Formula, Space group, System, Theory, Remark, Result
wurtzite aluminum nitride, "P63mc, No. 186", "(S_N–Ge_Al) defect complex, charge -1, spin 1/2, about Cs symmetry, nucleus: N with 4 Al at 1.86 to 1.92 Å, 3.11 Å from the atom with the most spin, mean of 2 alike", r²SCAN on HSE06 geometries, -, ¹⁴N quadrupole coupling constant e²qQ/h 0.27 MHz; spin density integrated over the atom's Voronoi cell 0.021 electrons
β-Si3N4, P63/m, "Os on Si's site, charge +2, spin 1, about Cs symmetry, nucleus: N with 2 Si at 1.76 to 1.79 Å and 1 Os at 1.86 Å, 1.86 Å from the atom with the most spin, mean of 2 alike", DD-PBE0 on HSE06 geometries, "the ground state is unsure; the sign means little, as η is near 1", ¹⁴N quadrupole coupling constant e²qQ/h -1.73 MHz
ZB indium phosphide, -, "(H_i–N_P) defect complex, charge 0, spin 1/2, about C3v symmetry, nucleus: N with 1 H at 1.03 Å and 3 In at 2.23 Å, part of the defect, 3.35 Å from the atom with the most spin", r²SCAN on HSE06 geometries, -, ¹⁴N quadrupole coupling constant e²qQ/h 0.18 MHz; spin density integrated over the atom's Voronoi cell 0.070 electrons
sinoite (disilicon dinitride oxide), -, "(P_Si–P_Si) defect complex, charge +1, spin 1/2, about C1 symmetry, nucleus: N with 1 P at 1.67 Å and 2 Si at 1.75 Å, 1.67 Å from the atom with the most spin", r²SCAN on HSE06 geometries, this charge is never the stable one, ¹⁴N quadrupole coupling constant e²qQ/h -2.82 MHz; spin density integrated over the atom's Voronoi cell 0.066 electrons
wurtzite gallium nitride, -, "Re_Ga, charge +3, spin 1/2, about Cs symmetry, nucleus: N with 1 Re at 1.86 Å and 3 Ga at 2.06 to 2.14 Å, 1.86 Å from the atom with the most spin", HSE, "the sign means little, as η is near 1", ¹⁴N quadrupole coupling constant e²qQ/h -0.53 MHz; η 0.93
BN, F-43m, "C on N's site next to Si on B's site, charge +1, spin 1/2, about C3v symmetry, nucleus: N with 4 B at 1.56 to 1.58 Å, 2.43 Å from the atom with the most spin, mean of 3 alike", r²SCAN on HSE06 geometries, probably depends on the cell's size, ¹⁴N quadrupole coupling constant e²qQ/h 0.39 MHz; spin density integrated over the atom's Voronoi cell 0.057 electrons
polar orthorhombic hafnia, "Pca21, No. 29", "(Sc_Hf–N_O) defect complex, charge +1, spin 1/2, on the O site with 3 Hf at a mean 2.10 Å, about C1 symmetry, nucleus: N with 1 O at 1.39 Å, 1 Sc at 2.08 Å and 1 Hf at 2.19 Å, part of the defect and with the most spin", r²SCAN on HSE06 geometries, the electron may be partly the host's own, ¹⁴N quadrupole coupling constant e²qQ/h -7.34 MHz; spin density integrated over the atom's Voronoi cell 0.764 electrons
baddeleyite (zirconium dioxide), -, "(N_O–Mg_Zr) defect complex, charge 0, spin 1/2, on the O site with 3 Zr at a mean 2.09 Å, about C1 symmetry, nucleus: N with 1 O at 1.37 Å, 2 Zr at 2.24 to 2.26 Å and 1 Mg at 2.39 Å, part of the defect and with the most spin", r²SCAN on HSE06 geometries, -, ¹⁴N quadrupole coupling constant e²qQ/h -6.49 MHz; spin density integrated over the atom's Voronoi cell 0.693 electrons